HfTe5 in Cmcm by r2SCAN+rVV10 => G_VRH 12.11 GPa, Young's modulus (Voigt–Reuss–Hill average) 31.28 GPa, Poisson's ratio (Voigt–Reuss–Hill average) 0.292
ordered MgPbAs1.5P0.5 in R3m by PET-MAD-S 1.6 (machine-learned potential) => G_VRH 19.72 GPa, Young's modulus (Voigt–Reuss–Hill average) 51.58 GPa, C11 78.01 GPa, C12 37.41 GPa, C13 23.73 GPa, C33 77.30 GPa
Ga6Al2N7P in Cm by PET-OMat-S (machine-learned potential) => G_VRH 86.77 GPa, Young's modulus (Voigt–Reuss–Hill average) 217.9 GPa
3C-aluminum nitride by optB88-vdW => G_VRH 126.2 GPa, Young's modulus (Voigt–Reuss–Hill average) 310.7 GPa, C11 285.5 GPa, C12 145.7 GPa, C44 187.3 GPa [experiment: AlN (P63mc): shear modulus = 130 GPa, Young's modulus = 345 GPa (bulk value)]
rutile manganese(II) fluoride by PET-OMat-S (machine-learned potential) => G_VRH 29.13 GPa, Young's modulus (Voigt–Reuss–Hill average) 78.08 GPa, Poisson's ratio (Voigt–Reuss–Hill average) 0.340, isotropic aggregate V_P 5.681 km/s, S-wave velocity of the polycrystalline material 2.796 km/s, Debye temperature (elastic) 389.6 K [experiment: shear modulus = 29.99 GPa (rutile, 293 K, Hill average of single-crystal constants, pulse ultrasonic), Poisson's ratio = 0.341 (rutile, 300 K, Hill average of single-crystal constants, pulse ultrasonic), longitudinal speed of sound = 5.71 km/s (rutile, polycrystal), transverse speed of sound = 2.802 km/s (rutile, 298 K, isotropic Hill average from single-crystal elastic constants, ultrasonic pulse), Debye temperature = 367 K (rutile type, derived from elastic constants)]
In6SbAs5 in P3m1 by MACE-MPA-0 (machine-learned potential) => G_VRH 18.94 GPa, Young's modulus (Voigt–Reuss–Hill average) 50.32 GPa, C11 80.05 GPa, C12 35.54 GPa, C13 30.48 GPa, C33 86.31 GPa
wurtzite CdTe in P63mc by PET-OMAD-S+D3(BJ) (machine-learned potential) => G_VRH 12.44 GPa, Young's modulus (Voigt–Reuss–Hill average) 34.15 GPa, C11 61.52 GPa, C12 39.24 GPa, C13 32.05 GPa, C33 72.17 GPa [experiment: CdTe (F-43m): shear modulus = 14.2 GPa, Young's modulus = 37.3 GPa]
ZrSSe in P3m1 by PBE+D3(BJ) => G_VRH 26.71 GPa, Young's modulus (Voigt–Reuss–Hill average) 64.92 GPa, C11 123.3 GPa, C12 25.19 GPa, C13 9.51 GPa